{"formula": "Rb2AuRhCl6", "sg": "No. 225", "xc": "DFT-r2SCAN", "ΔHf [eV/atom]": -1.28}
{"formula": "Y4MnCr3O14", "sg": "No. 166", "xc": "r²SCAN+U", "ΔHf [eV/atom]": -2.94}
{"formula": "mercury gallium telluride (HgGa2Te4)", "sg": "No. 64", "xc": "r²SCAN+rVV10", "ΔHf [eV/atom]": -0.30}
{"formula": "B-tantala", "sg": "No. 15", "xc": "DFT-r2SCAN", "ΔHf [eV/atom]": -3.10, "experiment": "Ta2O5 (phase not stated): formation enthalpy = -486 kcal/mol (298 K)"}